Relaxed structures from a DFT study of interstitial Cu at the Al core of the 90° Shockley partial in AlAs (F-43m)

They can include metastable forms and reference structures, such as a clean host or a free molecule. Learned potentials proposed many of the starting structures, and made any amorphous part.

The defect in the dipole's cell (Al288As288Cu, net moment 1 μB), relaxed in r2SCAN:
577
Lattice="19.6482 -19.728 0.0167 22.0094 19.728 -0.0284 0 0 16.0645" pbc="T T T"
As 20.438 -16.85 0.026
Al 22.732 -16.018 0.025
As 15.683 -13.555 0.019
As 22.636 -13.557 0.014
Al 18.008 -12.732 0.017
Al 24.922 -12.696 0.006
As 10.991 -10.268 0.026
As 17.979 -10.266 0.011
Al 20.302 -9.448 0.007
As 20.34 -6.985 0.003
Al 29.542 -6.217 0.011
Al 8.602 -6.15 0.021
As 29.607 -3.752 -0.001
As 36.276 -3.789 -0.003
As 8.501 -3.693 0.023
Al 3.811 -2.867 0.022
Al 1.116 0.422 0.045
Al 7.844 0.429 0.038
As 35.482 2.832 0.021
As 21.205 2.882 -0.009
As 14.474 3.093 0.006
Al 37.804 3.709 0.001
Al 16.758 3.809 0.005
As 30.657 6.114 0.031
As 16.781 6.24 0.003
As 23.642 6.175 -0.003
Al 19.078 7.029 -0.001
Al 25.973 6.986 0.002
Al 32.994 6.968 0.007
As 12.16 9.428 -0.013
As 26.001 9.45 0.002
As 19.077 9.475 0.006
Al 14.463 10.229 0.021
Al 21.378 10.293 -0.001
Al 28.328 10.27 0.011
As 21.327 12.748 0
As 28.292 12.735 -0.002
Al 16.722 13.494 -0.002
Al 23.633 13.568 -0.003
As 23.513 16.025 -0.008
Al 18.884 16.833 -0.01
As 3.446 -0.418 0.093
Al 14.058 0.704 0.148
Al 30.649 3.628 0.076
As 14.431 12.671 0.059
Al 31.927 -3.019 0.197
As 32.483 -0.612 0.698
Al 11.515 0.587 1.471
As 34.764 -0.61 1.774
As 12.258 -3.603 1.871
As 28.828 -0.475 1.906
Al 24.375 0.427 1.923
As 16.98 -16.842 2.031
Al 19.29 -16.012 2.033
As 19.175 -13.554 2.024
As 26.069 -13.521 1.997
Al 14.48 -12.764 2.028
Al 21.485 -12.734 2.021
As 14.477 -10.279 2.019
As 21.453 -10.275 2.013
As 28.341 -10.279 1.998
Al 30.656 -9.521 2.008
Al 9.829 -9.411 2.039
Al 16.813 -9.448 2.02
Al 23.759 -9.448 2.012
As 30.643 -7.091 2.007
As 16.856 -6.975 2.019
As 23.788 -6.992 2.004
As 9.838 -6.916 2.028
Al 19.195 -6.159 2.011
Al 26.1 -6.189 1.999
Al 12.191 -6.09 1.959
As 5.027 -3.675 2.037
As 19.329 -3.695 2.011
As 26.193 -3.727 1.986
Al 35.147 -3.041 2.021
Al 21.671 -2.86 1.995
Al 28.501 -2.935 1.994
Al 14.688 -2.815 1.973
As 15.193 -0.389 2.024
As 22.02 -0.409 1.978
Al 17.507 0.43 2.004
Al 39.316 0.432 1.999
As 4.231 2.872 2.011
As 10.983 2.945 1.961
As 17.788 2.883 2.013
As 24.702 2.877 1.984
Al 34.201 3.581 2.025
Al 20.093 3.715 2.008
Al 27.072 3.675 1.992
Al 6.487 3.764 1.979
Al 13.262 3.814 1.99
As 27.147 6.146 2.004
As 34.152 6.081 2.008
As 13.304 6.243 2.011
As 20.188 6.174 2.009
Al 8.718 7.013 1.968
Al 15.617 7.002 2.014
Al 22.499 7.004 2.008
Al 29.492 6.958 2.043
As 15.616 9.441 2.028
As 29.516 9.445 2.02
As 22.527 9.465 2.01
Al 17.912 10.266 2.016
Al 24.844 10.288 2.011
As 17.864 12.718 2.021
As 24.81 12.753 2.008
Al 20.155 13.553 2.009
Al 27.13 13.587 2.011
As 20.033 16.01 2.003
Al 22.319 16.85 1.998
As 21.989 19.305 2.005
Al 32.935 -6.308 2.11
Al 7.349 -2.802 2.067
Al 4.635 0.425 2.075
As 31.765 2.781 2.133
As 32.889 -3.876 2.234
As 7.015 -0.349 2.19
Al 31.066 0.405 2.409
As 11.831 -0.42 3.706
Al 11.187 -2.798 3.934
As 38.108 -0.422 3.944
Al 27.704 0.403 3.884
Al 35.724 0.409 3.936
As 20.444 -16.85 4.038
Al 22.742 -16.022 4.039
As 15.678 -13.567 4.032
As 22.631 -13.566 4.028
Al 18.003 -12.74 4.03
Al 24.928 -12.741 4.022
As 10.994 -10.279 4.04
As 17.98 -10.276 4.023
As 24.885 -10.292 4.018
Al 20.302 -9.456 4.021
Al 27.189 -9.499 4.011
Al 13.319 -9.41 4.021
As 27.183 -7.061 4.009
As 20.341 -6.994 4.014
As 13.34 -6.918 4
Al 29.498 -6.343 4.015
Al 22.658 -6.164 4.01
Al 15.696 -6.118 4.02
Al 8.681 -6.02 4.04
As 29.484 -3.926 3.986
As 22.782 -3.705 4.001
As 15.796 -3.643 4.022
As 8.707 -3.498 4.044
Al 3.786 -2.875 4.036
Al 25.101 -2.884 3.991
Al 18.185 -2.849 4.014
As 3.436 -0.423 4.031
As 18.548 -0.403 4.049
As 25.397 -0.428 3.963
Al 1.113 0.422 4.019
Al 20.905 0.426 4.008
As 28.218 2.831 4.02
As 14.342 2.886 3.982
As 21.221 2.877 4.01
As 35.452 2.857 4.017
As 7.569 3.017 4.008
Al 16.645 3.706 4.011
Al 23.553 3.71 3.999
Al 37.792 3.697 4.002
Al 9.863 3.801 3.99
As 9.864 6.238 3.972
As 16.731 6.16 4.021
As 23.658 6.174 4.009
Al 12.162 7.026 4.015
Al 19.036 6.986 4.016
Al 25.989 6.997 4.012
Al 32.995 6.955 4.024
As 19.055 9.442 4.022
As 12.153 9.456 4.016
As 26.027 9.47 4.014
Al 14.468 10.217 4.043
Al 21.359 10.275 4.018
Al 28.358 10.313 4.023
As 21.312 12.734 4.017
As 28.36 12.803 4.013
Al 16.715 13.515 4.037
Al 23.618 13.559 4.013
As 23.493 16.016 4.007
Al 18.867 16.853 4.001
As 36.265 -3.759 4.064
Al 14.109 0.426 4.051
Al 30.627 3.627 4.132
As 30.65 6.11 4.073
As 14.444 12.647 4.082
Al 31.698 -3.048 4.23
Al 8.042 0.618 4.274
As 31.173 -0.628 4.701
Al 10.362 0.609 5.379
As 28.883 -0.634 5.757
As 16.956 -16.851 6.041
Al 19.274 -16.026 6.043
As 19.165 -13.565 6.041
As 26.066 -13.526 6.045
Al 14.513 -12.728 6.041
Al 21.478 -12.745 6.038
As 14.493 -10.255 6.025
As 21.442 -10.285 6.032
As 28.339 -10.281 6.022
Al 23.749 -9.462 6.024
Al 30.648 -9.502 6.042
Al 9.832 -9.412 6.047
Al 16.825 -9.438 6.028
As 30.634 -7.07 6.045
As 16.865 -6.971 6.016
As 23.77 -7.009 6.021
As 9.841 -6.915 6.043
Al 19.201 -6.158 6.02
Al 26.081 -6.224 6.021
Al 12.188 -6.071 6.026
As 26.147 -3.772 6.007
As 5.006 -3.704 6.031
As 19.335 -3.699 6.011
As 12.25 -3.579 6.026
Al 28.458 -3.053 5.986
Al 21.676 -2.865 6.011
Al 7.316 -2.812 6.038
As 34.782 -0.457 5.98
As 22.024 -0.416 6.008
Al 24.351 0.435 5.99
Al 39.278 0.418 5.972
As 4.219 2.875 6.035
As 10.995 2.931 5.954
As 17.757 2.871 6.021
As 24.689 2.883 6.012
Al 13.277 3.742 5.997
Al 20.075 3.701 6.013
Al 27.046 3.695 6.011
Al 6.487 3.757 6.041
As 13.299 6.189 6.006
As 20.18 6.163 6.02
As 27.141 6.162 6.025
As 34.199 6.156 6.032
Al 8.717 7.007 5.993
Al 15.602 6.985 6.031
Al 22.495 6.992 6.016
As 22.522 9.453 6.021
As 29.514 9.459 6.037
Al 17.908 10.257 6.031
Al 24.84 10.275 6.021
As 17.866 12.707 6.038
As 24.801 12.738 6.017
Al 20.151 13.562 6.022
Al 27.119 13.567 6.015
As 20.027 16.022 6.013
Al 22.316 16.859 6.011
As 21.991 19.317 5.99
Al 32.934 -6.291 6.097
Al 35.096 -2.916 6.055
Al 14.664 -2.796 6.057
As 6.75 -0.41 6.101
Al 4.474 0.415 6.07
Al 17.388 0.426 6.063
As 31.938 2.842 6.141
Al 34.275 3.687 6.061
Al 29.484 6.977 6.063
As 15.611 9.428 6.05
As 32.885 -3.861 6.168
As 15.004 -0.349 6.178
Al 32.511 0.441 6.423
As 10.218 -0.416 7.668
Al 10.833 -2.796 7.938
As 25.557 -0.423 7.935
Al 27.954 0.404 7.897
As 22.633 -13.564 8.047
Al 18.003 -12.734 8.05
Al 24.921 -12.706 8.039
As 17.977 -10.268 8.042
As 24.892 -10.261 8.036
Al 27.205 -9.479 8.035
Al 13.326 -9.434 8.037
Al 20.299 -9.449 8.039
As 13.368 -6.957 8.011
As 20.337 -6.986 8.034
As 27.211 -7.031 8.034
Al 22.658 -6.161 8.03
Al 29.515 -6.244 8.049
Al 15.717 -6.148 8.03
As 29.552 -3.799 8.032
As 36.247 -3.759 8.05
As 15.85 -3.689 8.022
As 22.788 -3.697 8.022
Al 3.808 -2.867 8.048
Al 18.212 -2.867 8.026
Al 25.114 -2.869 8.013
As 18.586 -0.424 8.015
As 38.232 -0.425 8.003
Al 20.906 0.427 8.005
Al 35.891 0.363 8.019
As 28.255 2.849 7.994
As 7.635 2.878 8.018
As 21.207 2.878 8.022
As 14.417 3.017 8.022
Al 23.54 3.713 8.019
Al 37.788 3.699 8.034
Al 9.888 3.766 7.963
Al 16.701 3.767 8.031
As 9.864 6.205 7.993
As 16.762 6.206 8.037
As 23.645 6.172 8.028
Al 12.167 6.991 8.014
Al 19.059 7.013 8.03
Al 25.976 6.985 8.034
Al 32.996 6.962 8.046
As 12.158 9.426 8.02
As 26.004 9.45 8.033
As 19.069 9.463 8.037
Al 21.37 10.288 8.029
Al 28.331 10.274 8.046
As 21.321 12.746 8.028
As 28.299 12.741 8.031
Al 16.704 13.522 8.038
Al 23.628 13.568 8.025
As 23.509 16.026 8.016
Al 18.861 16.845 8.023
As 20.433 -16.854 8.053
Al 22.729 -16.024 8.054
As 15.68 -13.561 8.052
As 10.992 -10.272 8.06
Al 8.609 -6.133 8.054
As 8.515 -3.675 8.054
As 3.435 -0.419 8.104
Al 1.097 0.417 8.053
Al 7.931 0.405 8.063
As 35.47 2.825 8.052
Al 30.651 3.621 8.117
As 30.658 6.109 8.067
Al 14.458 10.234 8.057
As 14.422 12.676 8.097
Al 31.843 -3.009 8.204
Al 13.989 0.618 8.268
As 32.236 -0.639 8.567
Al 11.662 0.59 9.364
As 12.259 -3.582 9.889
As 26.073 -13.528 10.032
As 21.449 -10.277 10.046
As 28.347 -10.299 10.039
Al 23.755 -9.45 10.045
Al 30.657 -9.519 10.041
As 30.645 -7.089 10.04
As 23.782 -6.995 10.039
Al 19.193 -6.159 10.044
Al 26.092 -6.193 10.036
Al 12.191 -6.069 9.986
As 19.33 -3.695 10.044
As 26.182 -3.732 10.027
Al 21.672 -2.859 10.028
Al 28.488 -2.938 10.032
Al 14.703 -2.816 10.012
As 28.798 -0.479 9.982
As 34.75 -0.516 9.97
As 22.031 -0.41 10.005
Al 24.385 0.424 9.954
Al 39.322 0.424 10.02
As 4.231 2.87 10.043
As 10.994 2.912 9.951
As 17.781 2.876 10.035
As 24.707 2.874 10.016
Al 20.085 3.713 10.034
Al 27.077 3.673 10.024
Al 6.49 3.757 9.998
Al 13.253 3.805 10.008
As 27.151 6.145 10.036
As 34.154 6.069 10.045
As 13.306 6.236 10.037
As 20.187 6.171 10.037
Al 8.731 6.987 10.012
Al 15.614 7.001 10.044
Al 22.498 7.003 10.036
As 22.526 9.464 10.039
Al 17.909 10.269 10.044
Al 24.843 10.289 10.04
As 17.862 12.72 10.045
As 24.809 12.753 10.036
Al 20.152 13.557 10.037
Al 27.129 13.588 10.04
As 20.031 16.011 10.026
Al 22.317 16.85 10.022
As 21.995 19.304 10.023
As 16.976 -16.847 10.06
Al 19.283 -16.017 10.061
As 19.174 -13.557 10.055
Al 14.478 -12.768 10.061
Al 21.483 -12.736 10.051
As 14.477 -10.281 10.051
Al 9.831 -9.406 10.07
Al 16.812 -9.449 10.052
As 16.855 -6.977 10.051
As 9.841 -6.91 10.059
Al 32.929 -6.264 10.138
As 5.026 -3.675 10.065
Al 35.14 -2.917 10.072
Al 7.35 -2.806 10.094
As 15.276 -0.419 10.08
Al 4.628 0.423 10.086
Al 17.553 0.417 10.052
Al 34.212 3.56 10.068
Al 29.497 6.954 10.078
As 15.614 9.441 10.059
As 29.519 9.444 10.054
As 32.889 -3.83 10.237
As 7.009 -0.355 10.193
As 31.776 2.759 10.165
Al 31.069 0.376 10.41
As 11.81 -0.406 11.689
Al 27.685 0.412 11.935
Al 35.868 0.404 11.938
As 24.887 -10.291 12.049
Al 27.193 -9.501 12.042
Al 13.317 -9.407 12.05
As 27.187 -7.062 12.042
As 20.341 -6.991 12.048
As 13.338 -6.914 12.026
Al 29.501 -6.335 12.044
Al 22.657 -6.162 12.045
As 29.494 -3.919 12.021
As 22.781 -3.703 12.038
Al 25.1 -2.882 12.032
Al 11.196 -2.779 11.958
Al 18.189 -2.85 12.048
As 3.437 -0.424 12.05
As 25.384 -0.426 12.01
As 38.224 -0.417 12.029
Al 1.117 0.422 12.04
Al 14.106 0.407 12.049
Al 20.936 0.427 12.043
As 14.343 2.876 12.001
As 21.225 2.881 12.036
As 7.567 3.018 12.045
Al 9.885 3.721 11.975
Al 16.646 3.701 12.034
Al 23.555 3.713 12.027
Al 37.801 3.704 12.037
As 9.883 6.177 12.019
As 16.734 6.158 12.048
As 23.659 6.177 12.038
Al 12.167 7.019 12.04
Al 19.038 6.985 12.043
Al 25.989 7 12.04
As 19.057 9.44 12.047
As 12.153 9.452 12.046
As 26.027 9.474 12.043
Al 21.36 10.275 12.046
As 21.313 12.733 12.044
As 28.36 12.805 12.043
Al 23.618 13.558 12.041
As 23.493 16.015 12.033
Al 18.887 16.856 12.037
As 20.442 -16.85 12.068
Al 22.739 -16.022 12.067
As 15.687 -13.561 12.064
As 22.631 -13.566 12.059
Al 18.008 -12.735 12.061
Al 24.927 -12.741 12.05
As 10.994 -10.28 12.071
As 17.982 -10.272 12.056
Al 20.302 -9.453 12.053
Al 15.697 -6.124 12.056
Al 8.682 -6.017 12.07
As 36.282 -3.756 12.071
As 15.803 -3.654 12.062
As 8.71 -3.494 12.075
Al 3.785 -2.877 12.062
As 18.598 -0.408 12.088
As 28.219 2.835 12.057
As 35.479 2.852 12.062
As 30.655 6.097 12.107
Al 32.997 6.952 12.053
Al 14.466 10.227 12.069
Al 28.358 10.315 12.053
As 14.444 12.661 12.102
Al 16.719 13.523 12.061
Al 31.713 -3.039 12.248
Al 30.639 3.606 12.16
Al 7.947 0.614 12.288
As 31.208 -0.62 12.771
Al 10.276 0.542 13.319
As 28.898 -0.619 13.792
As 28.347 -10.288 14.049
As 26.164 -3.763 14.043
As 19.336 -3.699 14.047
Al 28.476 -3.035 14.017
Al 21.675 -2.863 14.047
As 34.858 -0.467 13.967
Al 24.343 0.442 14.031
Al 39.36 0.429 14.022
As 11.048 2.924 14.021
As 17.767 2.882 14.048
As 24.686 2.889 14.045
Al 20.084 3.707 14.04
Al 27.043 3.705 14.039
Al 13.335 3.771 14.025
As 13.314 6.21 14.036
Al 8.724 6.995 14.018
Al 22.498 6.995 14.046
As 24.799 12.738 14.048
Al 27.117 13.565 14.045
As 20.045 16.015 14.046
Al 22.331 16.856 14.047
As 22.049 19.317 14.043
As 16.97 -16.847 14.079
Al 19.283 -16.019 14.078
As 19.171 -13.559 14.073
As 26.066 -13.519 14.075
Al 14.516 -12.725 14.07
Al 21.482 -12.74 14.069
As 14.494 -10.252 14.055
As 21.446 -10.281 14.063
Al 23.753 -9.456 14.054
Al 30.653 -9.499 14.072
Al 9.832 -9.411 14.076
Al 16.826 -9.439 14.062
As 30.645 -7.063 14.074
As 16.867 -6.974 14.053
As 23.776 -7.003 14.053
As 9.841 -6.915 14.074
Al 32.946 -6.285 14.125
Al 19.202 -6.159 14.055
Al 26.088 -6.215 14.05
Al 12.19 -6.073 14.055
As 5 -3.706 14.063
As 12.252 -3.578 14.054
Al 35.137 -2.93 14.064
Al 7.311 -2.826 14.065
Al 14.67 -2.798 14.09
As 6.712 -0.423 14.135
As 22.025 -0.415 14.055
Al 4.442 0.415 14.101
Al 17.424 0.434 14.078
As 4.215 2.878 14.067
Al 34.294 3.692 14.083
Al 6.48 3.766 14.074
As 20.185 6.168 14.05
As 27.139 6.169 14.056
As 34.202 6.16 14.064
Al 15.618 7 14.056
Al 29.484 6.977 14.088
As 15.617 9.441 14.075
As 22.523 9.456 14.052
As 29.514 9.459 14.067
Al 17.917 10.257 14.057
Al 24.84 10.276 14.051
As 17.877 12.703 14.057
Al 20.162 13.558 14.054
As 32.913 -3.847 14.193
As 15.045 -0.35 14.167
As 31.959 2.827 14.186
Al 32.625 0.442 14.464
Cu 11.891 0.936 15.19
As 10.096 -0.521 15.758
Al 27.937 0.418 15.912
Al 35.966 0.393 15.947
As 13.368 -6.959 16.042
Al 10.838 -2.874 15.987
Al 25.117 -2.866 16.042
As 25.551 -0.418 15.97
As 38.276 -0.43 16.036
Al 20.898 0.431 16.045
As 28.25 2.859 16.023
Al 9.894 3.774 16.022
As 9.867 6.21 16.026
Al 12.173 6.994 16.047
As 24.9 -10.249 16.065
Al 27.214 -9.461 16.055
Al 13.326 -9.435 16.068
As 27.232 -7.007 16.059
Al 22.661 -6.16 16.062
Al 15.716 -6.149 16.064
As 15.849 -3.686 16.058
As 22.791 -3.696 16.055
Al 18.212 -2.866 16.059
As 18.574 -0.421 16.054
As 7.636 2.895 16.05
Al 23.537 3.717 16.052
